Computed values

At the DFT-HSE06 level, interstitial O near the interface of amorphous SiO2 on amorphous InGaZnO4 (2.9 Å into the amorphous InGaZnO4 from interface 2, bonded to 2 O + 1 Zn at charge +2, bonded to 1 In + 1 Si + 2 Zn at charge -2) (remark: one site in one model; its depth differs with its charge) shows a total spin magnetisation in charge state +1 of 1 Bohr magnetons, a length of the shortest bond formed by the O atom, with O, in the +1 charge state of 1.303 angstrom, an IAO charge of the O atom, charge state +1 of -0.27 e and a largest atomic Hirshfeld spin population, on O, charge state +1 of 0.55 Bohr magnetons.